DFT results

orthorhombic NbSbS4 (space group Cmm2) / r2SCAN+rVV10 / magnetization M 0.00 Bohr magnetons per atom
orthorhombic Bi2Ir3Fe4Ti9 (space group Imm2) / DFT-r2SCAN / magnetization M 0.00 Bohr magnetons per atom
tetragonal Sc2O2Te (space group I4/mmm) / DFT-r2SCAN / magnetization M 0.00 Bohr magnetons per atom
tetragonal HgSr7Te7 (space group P4/nmm) / DFT-r2SCAN / magnetization M 0.00 Bohr magnetons per atom
BaMgSiO4 (space group P213) / DFT-r2SCAN / magnetization M 0.00 Bohr magnetons per atom
hexagonal Co13Y3B2 (space group P6/mmm) / DFT-r2SCAN / magnetization M 0.97 Bohr magnetons per atom
monoclinic LaNaSe2 (space group C2/m) / DFT-r2SCAN / magnetization M 0.00 Bohr magnetons per atom
Cu2HgSiTe3Se (space group Cm) / r2SCAN+rVV10 / magnetization M 0.00 Bohr magnetons per atom
cubic Pd4Ni12B (space group Im-3m) / DFT-r2SCAN / magnetization M 0.51 Bohr magnetons per atom
orthorhombic Pd3SrO6 (space group Cmmm) / DFT-r2SCAN / magnetization M 0.00 Bohr magnetons per atom
monoclinic Pd5MgTe4 (space group C2) / DFT-PBEsol / magnetization M 0.00 Bohr magnetons per atom
rhombohedral PtPm30CaN30 (space group R-3) / DFT-r2SCAN (remark: 4f moments left out) / magnetization M 0.00 Bohr magnetons per atom
Cd14GeSe16 (space group Cm) / r2SCAN+rVV10 / magnetization M 0.00 Bohr magnetons per atom
trigonal Ir3Ru2B3 (space group P3m1) / DFT-r2SCAN / magnetization M 0.00 Bohr magnetons per atom
Mg2Pt2SnO6(OH)4 (space group R-3) / DFT-r2SCAN / magnetization M 0.00 Bohr magnetons per atom
tetragonal CsSiTe2 (space group I-42m) / DFT-r2SCAN / magnetization M 0.00 Bohr magnetons per atom
monoclinic Bi6YSbS12 (space group P21/m) / r2SCAN+rVV10 / magnetization M 0.00 Bohr magnetons per atom
tetragonal GaIr2Mg2 (space group I4/mmm) / DFT-r2SCAN / magnetization M 0.00 Bohr magnetons per atom
CaTh3CN3 (space group Pm-3m) / HSEsol / magnetization M 0.00 Bohr magnetons per atom
trigonal Al2ZnCa2Si3 (space group P3m1) / DFT-r2SCAN / magnetization M 0.00 Bohr magnetons per atom
Cs2Zn3Se4 (space group Ibam) / r2SCAN+rVV10 / magnetization M 0.00 Bohr magnetons per atom
triclinic Cu2C3S3 (space group P-1) / DFT-r2SCAN / magnetization M 0.00 Bohr magnetons per atom
rhombohedral MoHfC2 (space group R-3m) / DFT-r2SCAN / magnetization M 0.00 Bohr magnetons per atom
monoclinic CdNH3F2 (space group Cm) / r2SCAN+D4 / magnetization M 0.00 Bohr magnetons per atom
Y4MnFe7O20 (space group P2) / r2SCAN+U (remark: the magnetic order is undecided) / magnetization M 0.03 Bohr magnetons per atom
orthorhombic Ba2AgO5P (space group Pbcm) / DFT-r2SCAN / magnetization M 0.00 Bohr magnetons per atom
monoclinic Pb2In3Cu3Pt2Hf5 (space group Cm) / r2SCAN+rVV10 / magnetization M 0.00 Bohr magnetons per atom
rhombohedral PbTi3P8O28 (space group R3) / r2SCAN+U+rVV10 / magnetization M 0.00 Bohr magnetons per atom
tetragonal TiBa3O5 (space group I4/mcm) / DFT-PBEsol / magnetization M 0.00 Bohr magnetons per atom
tetragonal ZrHf2C2N (space group P4/nmm) / DFT-PBEsol / magnetization M 0.00 Bohr magnetons per atom
monoclinic RuCd7Ag16Si8Te8Se24 (space group Cm) / r2SCAN+rVV10 / magnetization M 0.00 Bohr magnetons per atom
Cu11O3 (space group Cmme) / DFT-r2SCAN / magnetization M 0.00 Bohr magnetons per atom